intermetallic MnPdPt4 (C2/m) by PBEsol (remark: not the ground state) => formation energy from the elements -0.16 eV per atom
silver gold mercury sulfide Ag3AuHg4S4 (P-1) by r²SCAN => formation energy from the elements -0.16 eV per atom
LaAgCu (C2/m) by r²SCAN => formation energy from the elements -0.23 eV per atom
TiSiC2 (P-4m2) by PBEsol => formation energy from the elements -0.04 eV per atom
titanium platinum oxide TiPtO4 (I4_1md) by vdW-DF2 (remark: doubtful: it includes the strain energy of another functional's geometry) => formation energy from the elements -1.98 eV per atom
Sr4Hf3TiO11 (Pm) by PBEsol => formation energy from the elements -3.21 eV per atom
intermetallic Fe3Pt2Pd (P4/mmm) by PBEsol => formation energy from the elements -0.15 eV per atom
intermetallic CaBi (P4/mmm) by LDA (remark: doubtful: it includes the strain energy of another functional's geometry) => formation energy from the elements -0.80 eV per atom
intermetallic Mg6In8Ga (R-3) by PET-MAD-S 1.6 (machine-learned potential) => formation energy from the elements -0.05 eV per atom
lanthanum yttrium niobium oxide LaYNb2O8 (I-4) by PBEsol => formation energy from the elements -3.24 eV per atom
Hf3TaSiC (Aem2) by PET-MAD-S 1.6 (machine-learned potential) => formation energy from the elements -0.46 eV per atom
Al3GaP4S12Se4 (P1) by PET-MAD-S 1.6+D3(BJ) (machine-learned potential) => formation energy from the elements -0.66 eV per atom
SrBiCuS2Se (Cmcm) by PBEsol => formation energy from the elements -0.90 eV per atom
yttrium nitride Y4N3 (R-3m) by LDA (remark: doubtful: it includes the strain energy of another functional's geometry) => formation energy from the elements -1.85 eV per atom
intermetallic Ba2SrPd (Immm) by SG4 (remark: doubtful: it includes the strain energy of another functional's geometry) => formation energy from the elements -0.28 eV per atom
DyCd (Pm-3m) by MACE-MPA-0 (machine-learned potential) => formation energy from the elements -0.33 eV per atom
Li5Y3 (Amm2) by r²SCAN (remark: doubtful) => formation energy from the elements 0.17 eV per atom
intermetallic Ti2Pt12ZnGa (I4/mmm) by AM05 (remark: doubtful: it includes the strain energy of another functional's geometry) => formation energy from the elements -0.68 eV per atom
indium sulfide In2S5 (C2/m) by r2SCAN+D3(BJ) => formation energy from the elements -0.39 eV per atom
ordered Si0.75Ge0.25S (Cm) by HSE06+D3(BJ) => formation energy from the elements -0.51 eV per atom
intermetallic W4Ni3 (Cm) by WC (remark: doubtful: it includes the strain energy of another functional's geometry) => formation energy from the elements 0.20 eV per atom
lutetium tin telluride Lu2SnTe (I-42d) by HSE06 => formation energy from the elements -0.57 eV per atom
intermetallic ScPt2Zn (P6_3/mmc) by r2SCAN+SOC (remark: doubtful: it includes the strain energy of another functional's geometry) => formation energy from the elements -0.97 eV per atom
Ga3NAsSb (Imm2) by HSE06 (remark: doubtful: it includes the strain energy of another functional's geometry) => formation energy from the elements -0.02 eV per atom